First-principles data

Crystal  Symmetry  Case  Theory  Remark  Result
pyrite-type GeN<sub>2</sub>  Pa-3  Ta substituting for Ge (Ta<sub>Ge</sub>), 1 of 8 replaced  vdW-DF-cx  -  total magnetic moment per cell 1 μB; maximum local spin moment 0.629 μB
Pt<sub>2</sub>AuZn<sub>7</sub>  P3m1  Ni substituting for Pt (Ni<sub>Pt</sub>) (8-fold site), 1 of 6 replaced  optB88-vdW  doubtful: it includes the strain energy of another functional's geometry  energy of substitution 1.20 eV
W<sub>2</sub>Sn<sub>2</sub>S<sub>7</sub>Se  Cm  neutral Sn antisite on the W site (Sn<sub>W</sub>), 36-atom simulation cell  PBEsol  -  DOS within ~0.4 eV of E<sub>F</sub> 0.281 states/eV per atom
TiNbMo<sub>4</sub>Ru<sub>2</sub>  R-3m  (11-20)-oriented surface, slab thickness = 6.6 Å  PBEsol  -  surface energy σ 2.72 J/m2
Pu<sub>3</sub>Ga  Pm-3m  (111)-oriented surface, slab thickness = 7.7 Å  LDA  not the ground state  surface energy σ 1.43 J/m2
Ta<sub>2</sub>W<sub>2</sub>SSe<sub>7</sub>  Pm  In substituting for W (In<sub>W</sub>) (next to 2 S and 4 Se), 1 of 8 replaced  rev-vdW-DF2  -  DOS within ~0.4 eV of E<sub>F</sub> 0.436 states/eV per atom
Ba<sub>2</sub>MgBi<sub>2</sub>  Cmc2<sub>1</sub>  -  MS-PBEl  doubtful: it includes the strain energy of another functional's geometry  E<sub>f</sub> -0.87 eV per atom
MoVSe3Te  P3m1  Sb substituting for V, 1 in 4  r2SCAN+rVV10  -  DOS within ~0.4 eV of E<sub>F</sub> 0.284 states/eV per atom; spin polarization near E<sub>F</sub> 9.81 %; total magnetic moment per cell 3.644 μB; maximum local spin moment 1.360 μB
GaTaO<sub>4</sub>  Pna2<sub>1</sub>  (010)-oriented surface, slab thickness = 9.3 Å  HSE06  -  ionization energy 9.13 eV
In6AlPSb6  P1  -  HSE06  -  calculated max. energy gap near E<sub>F</sub> 0.686 eV; calculated highest occupied to lowest unoccupied eigenvalue gap 0.686 eV
V<sub>2</sub>MoMn  Fm-3m  -  HSE06  -  DOS within ~0.4 eV of E<sub>F</sub> 0.524 states/eV per atom
beta-Co<sub>2</sub>As<sub>2</sub>O<sub>7</sub>  C2/m  (110)-oriented surface, slab thickness = 9.9 Å  r2SCAN  -  magnetic moment 0.55 μB per atom
Zr2ZnAl  -  (100) film, about 11 Å thick ({110} on the underlying tetragonal axes), with Tl for the outermost Al  HSE12s  -  calculated electronic band gap 0.00 eV
V<sub>4</sub>Rh  C2/m  -  SevenNet-l3i5 (machine-learned potential)  -  minimum optical phonon frequency ω<sub>min</sub> at the Γ point (imaginary modes negative) 64.75 1/cm
Lu<sub>4</sub>C<sub>3</sub>  I-43d  -  r2SCAN-L  doubtful: it includes the strain energy of another functional's geometry  E<sub>f</sub> -0.50 eV per atom
Ni<sub>3</sub>Cu<sub>2</sub>Ga  P-3m1  (11-20)-oriented surface, slab thickness = 7.9 Å  HSE06  -  calculated electronic band gap 0.00 eV
V<sub>5</sub>Se<sub>2</sub>S<sub>2</sub>  C2/m  neutral vanadium vacancy (Vac<sub>V</sub>) (next to 2 S, 2 Se and 8 V), 27-atom cell, chemical potentials of the pure elements  HSE06  doubtful: it includes the strain energy of another functional's geometry  formation energy 2.34 eV
Mg<sub>2</sub>Pd<sub>5</sub>Al  Pbam  (100)-oriented surface, slab thickness = 8.1 Å  r2SCAN  -  work function 4.08 eV
LaYPt<sub>2</sub>  Amm2  (010)-oriented surface, slab thickness = 7.6 Å  HISS  doubtful: it includes the strain energy of another functional's geometry  surface energy σ 1.20 J/m2
HfTa<sub>4</sub>C<sub>5</sub>  I4/m  -  r2SCAN  -  a-axis lattice constant 7.101 angstrom; cell parameter along the c axis 4.495 angstrom; volumetric mass density 14.10 g cm⁻³; average nearest-neighbor distance ⟨d<sub>NN</sub>⟩ 2.231 angstrom; shortest interatomic distance 2.228 angstrom
RbInP  C2/m  (010)-oriented surface, slab thickness = 4.2 Å  PBEsol  -  surface energy σ 0.47 J/m2
Ca<sub>2</sub>CuO<sub>3</sub>  Immm  As substituting for O (As<sub>O</sub>) (next to 1 Cu), 1 of 15 replaced  r2SCAN  -  DOS within ~0.4 eV of E<sub>F</sub> 0.226 states/eV per atom
CaPbTi2O6  Amm2  neutral Ti-on-Ca antisite, 40-atom cell  r2SCAN  doubtful: the moment doesn't fit the electron count, so bands are partly filled on this k-mesh  total magnetic moment per cell 1.333 μB; maximum local spin moment 0.974 μB
MnPSe<sub>4</sub>  C2/m  -  GAM  -  magnetic moment 0.41 μB per atom